Simulation summary

Within HSE06 ΔSCF on r2SCAN geometries, C on As's site next to Sn on Ga's site in zinc-blende GaAs [F-43m] (charge 0, atom: As with 3 Ga at 2.46 to 2.48 Å and 1 Sn at 2.64 Å, 2.6 Å from the defect) (remark: such values missed their lab check; one k-point can split like atoms by about 0.3 eV) is found to have an As 3d core-electron binding energy shift (ΔCEBE) relative to the pristine lattice of 0.18 eV.